{"formula": "Ti4N3", "sg": "Cmmm", "case": "-1.5% uniaxial strain along [010]", "xc": "DFT (PBEsol)", "computed band gap [eV]": 0.00}
{"formula": "HfV2S3Se3", "sg": "P3m1", "xc": "rev-vdW-DF2", "remark": "doubtful: it includes the strain energy of another functional's geometry", "energy of formation [eV per atom]": -1.03}
{"formula": "ordered Mo0.5W0.5Se0.5S1.5", "sg": "Cm, No. 8", "xc": "PET-OMAD-S+D3(BJ) (machine-learned potential)", "highest zone-centre vibration of the computed cell [cm⁻¹]": 450.8, "energy of mixing from MoWSe4 and MoWS4 in the P-6m2 structure [meV/atom]": 0.190}
{"formula": "TlZnAs3O6", "sg": "R3, No. 146", "xc": "HSE06 hybrid DFT", "computed band gap [eV]": 3.90}
{"formula": "LiV3", "sg": "Cmmm, No. 65", "xc": "r2SCAN meta-GGA", "density of states within about 0.2 eV of the Fermi level [states/eV per atom]": 0.952, "mean Fermi velocity [10⁵ m/s]": 3.140, "Drude plasma energy (mean over directions) [eV]": 4.949, "resistivity times mean free path, ρλ (mean over directions) [10⁻¹⁶ Ω m²]": 8.040}
{"formula": "Pt5Al", "sg": "P-62m", "xc": "r2SCAN meta-GGA", "remark": "without LO-TO splitting", "top optical phonon [cm⁻¹]": 209}
{"formula": "Li4LuLa3O4", "sg": "I4mm, No. 107", "xc": "optPBE-vdW", "density of states within about 0.4 eV of the Fermi level [states/eV per atom]": 0.505}
{"formula": "Cu4In3YO8", "sg": "R-3m, No. 166", "xc": "PET-OMAD-S (machine-learned potential)", "mean lattice thermal conductivity at 300 K [W/(m K)]": 7.069, "lattice thermal conductivity across the c axis at 300 K [W/(m K)]": 5.905, "lattice thermal conductivity along the c axis at 300 K [W/(m K)]": 9.396, "mean lattice thermal conductivity at 300 K with a single isotope of each element [W/(m K)]": 7.131}
{"formula": "HfZr2Pb3O9", "sg": "P3m1, No. 156", "xc": "HSE06 hybrid DFT", "computed smallest direct gap [eV]": 4.198}
{"formula": "ScCuSnS3", "sg": "P21/m", "xc": "DFT (PBEsol)", "bulk modulus [GPa]": 50}
{"formula": "KLi3TiS4", "sg": "P-43m", "xc": "PET-MAD-S 1.6+D3(BJ) (machine-learned potential)", "volume [Å³ per atom]": 24.7}
{"formula": "ordered SrZr0.5Ti0.5O3", "sg": "C2/m, No. 12", "xc": "rigid-ion Morse (force field)", "shear modulus (Hill average) [GPa]": 36.63, "Young's modulus (Hill average) [GPa]": 102.2, "Poisson's ratio (Hill average)": 0.396, "longitudinal speed of sound in a polycrystal [km/s]": 6.384, "transverse speed of sound in a polycrystal [km/s]": 2.654, "elastic Debye temperature [K]": 379.1}